DFT results

O at a subsurface interstitial site of Si-terminated ZrSi₂(021), axes c < a < b, the most weakly bound atom of an adsorbed layer of 9.8 O atoms/nm² (6 per cell), with the others left on the surface, most stable site 2.58 to 5.16 Å deep / r²SCAN+rVV10 on rescaled rev-vdW-DF2 geometries (remark: the same calculation in rev-vdW-DF2 missed its lab check on pure metals) / energy relative to O on the surface: 2.07 eV